At the r²SCAN+rVV10 level, Bi<sub>2</sub>Po<sub>2</sub>S in R-3m, #166 shows a hole mass (in the ab plane) of 0.18 m_e and a hole mass (along c) of 0.10 m_e.
According to DFT (r2SCAN), Sr<sub>2</sub>NpO<sub>2</sub>N<sub>2</sub> in I4/mmm, #139 has a hole mass (in the ab plane) of 0.31 m_e.
According to r²SCAN+U, the lithium iron oxide Li<sub>2</sub>FeO<sub>2</sub> in C2/m, #12 has a hole mass (along b) of 3.0 m_e.
According to r²SCAN+rVV10, C<sub>3</sub>H<sub>10</sub>BF<sub>4</sub>N in P2<sub>1</sub>/m, #11 has a hole mass (along b) of 16 m_e and a hole mass (at 3° from a) of 18 m_e.
According to r²SCAN+rVV10, C<sub>10</sub>H<sub>17</sub>N<sub>3</sub>O<sub>5</sub> in P-1, #2 has a hole mass (at 13° from [1−1−1]) of 22 m_e.
According to DFT (r2SCAN), HgCrTeO<sub>6</sub> in C2/c, #15 has a hole mass (at 6° from the normal to the bc plane) of 7.8 m_e, a hole mass (at 6° from c) of 14 m_e and a hole mass (along b) of 41 m_e.
At the DFT (r2SCAN) level, Au(BF4)F in P4/n shows a hole mass (in the ab plane) of 38 m_e and a hole mass (along c) of 0.26 m_e.
According to r²SCAN+U, Sr3MgCoO6 in C2/c has a hole mass (along b) of 3.4 m_e, a hole mass (at 20° from a) of 5.0 m_e and a hole mass (at 20° from the normal to the ab plane) of 9.2 m_e.
At the DFT (r2SCAN) level, InCu2DyO4 in P-3m1, No. 164 shows a hole mass (in the ab plane) of 2.3 m_e and a hole mass (along c) of 16 m_e.
At the DFT (r2SCAN) level, the gadolinium hafnium oxide Gd<sub>4</sub>Hf<sub>3</sub>O<sub>12</sub> in P-1, #2 shows a hole mass (at 38° from b) of 4.1 m_e, a hole mass (at 25° from the normal to the ab plane) of 8.9 m_e and a hole mass (at 23° from a) of 12 m_e.
At the r²SCAN+rVV10 level, C<sub>6</sub>H<sub>4</sub>BF<sub>3</sub>O<sub>2</sub> in P-1, #2 shows a hole mass (at 4° from the normal to the bc plane) of 0.99 m_e and a hole mass (at 3° from b) of 3.6 m_e.
At the DFT (r2SCAN) level, the barium cobalt phosphide BaCo<sub>2</sub>P<sub>2</sub> in P3<sub>2</sub>21, #154 shows a hole mass (in the ab plane) of 1.8 m_e and a hole mass (along c) of 0.73 m_e.
At the r²SCAN+U level, the calcium iron vanadium oxide Ca<sub>3</sub>Fe<sub>4</sub>V<sub>6</sub>O<sub>24</sub> in P-1, #2 shows a hole mass (at 14° from [1−10]) of 11 m_e, a hole mass (at 19° from c) of 31 m_e and a hole mass (at 25° from [110]) of 38 m_e.
According to r²SCAN+U+rVV10, Na2AgCrBr6 in R3 has a hole mass (in the ab plane) of 2.2 m_e and a hole mass (along c) of 1.7 m_e.
According to DFT (r2SCAN), Mg2Cr3VS8 in R-3m has a hole mass (in the ab plane) of 3.3 m_e and a hole mass (along c) of 1.4 m_e.
According to r²SCAN+U, the lithium tungsten fluoride Li<sub>2</sub>WF<sub>6</sub> in P4<sub>2</sub>/mnm, #136 has a hole mass (in the ab plane) of 6.2 m_e and a hole mass (along c) of 6.8 m_e.
According to r²SCAN+rVV10, CeOBr<sub>2</sub> in P6<sub>3</sub>/mmc, #194 has a hole mass (in the ab plane) of 2.0 m_e and a hole mass (along c) of 1.3 m_e.
At the r²SCAN+rVV10 level, C12H10Cl2N2Zn in P-1 shows a hole mass (along a) of 1.2 m_e and a hole mass (at 25° from [01−1]) of 15 m_e.
According to r²SCAN+U, Fe8SiO12 in P21/m has a hole mass (along b) of 3.9 m_e.
According to r²SCAN+U, orthorhombic Mn<sub>3</sub>V<sub>2</sub>O<sub>8</sub> has a hole mass (along a) of 2.3 m_e and a hole mass (along c) of 5.2 m_e.
According to r²SCAN+rVV10, the copper palladium oxide CuPd<sub>3</sub>O<sub>8</sub> in C2/m, #12 has a hole mass (along b) of 1.4 m_e, a hole mass (at 21° from the normal to the ab plane) of 1.6 m_e and a hole mass (along [10−1]) of 7.2 m_e.
At the r²SCAN+rVV10 level, the cesium cadmium ruthenium bromide CsCdRuBr<sub>6</sub> in C2, #5 shows a hole mass (along c) of 5.3 m_e, a hole mass (along b) of 22 m_e and a hole mass (normal to the bc plane) of 43 m_e.
At the DFT (r2SCAN) level, the lanthanum vanadium sulfide LaVS<sub>3</sub> in Pnma, #62 shows a hole mass (along b) of 1.6 m_e, a hole mass (along c) of 2.4 m_e and a hole mass (along a) of 5.4 m_e.
At the r²SCAN+U level, MnGe<sub>2</sub>F<sub>6</sub> in P2<sub>1</sub>/c, #14 shows a hole mass (along b) of 3.8 m_e and a hole mass (along a) of 3.9 m_e.
At the r²SCAN+rVV10 level, the sodium lanthanum plutonium selenide Na<sub>3</sub>La<sub>2</sub>PuSe<sub>6</sub> in C2/m, #12 shows a hole mass (at 8° from c) of 46 m_e.
At the r²SCAN+U level, Fe4B6O12S in Cm shows a hole mass (along b) of 13 m_e, a hole mass (at 9° from a) of 22 m_e and a hole mass (at 9° from the normal to the ab plane) of 37 m_e.
According to r²SCAN+U, CuFe2O4 in P4122 has a hole mass (in the ab plane) of 9.3 m_e and a hole mass (along c) of 7.5 m_e.
At the DFT (r2SCAN) level, the bismuth ruthenium oxide BiRuO<sub>4</sub> in Pc, #7 shows a hole mass (at 4° from [101]) of 0.59 m_e, a hole mass (along b) of 2.5 m_e and a hole mass (at 2° from [10−1]) of 3.3 m_e.
According to r²SCAN+rVV10, C<sub>20</sub>H<sub>18</sub>O<sub>8</sub> in P-1, #2 has a hole mass (at 13° from [1−10]) of 2.0 m_e, a hole mass (at 25° from [11−1]) of 9.4 m_e and a hole mass (at 7° from c) of 18 m_e.
According to r²SCAN+rVV10, C16H16CuO4 in P-1 has a hole mass (at 3° from a) of 4.2 m_e and a hole mass (at 11° from [01−1]) of 19 m_e.
At the DFT (r2SCAN) level, the barium zinc vanadium oxide BaZn<sub>2</sub>V<sub>2</sub>O<sub>8</sub> in P-3, #147 shows a hole mass (in the ab plane) of 11 m_e and a hole mass (along c) of 3.8 m_e.
According to r²SCAN+rVV10, Cs2LiAlCl6 in P-3m1 has a hole mass (in the ab plane) of 2.5 m_e and a hole mass (along c) of 3.0 m_e.